First-principles data

* Sc3As2Se (010) (Immm, #71), 10.8 Å thin film: HSE calculated Eg 0.0 eV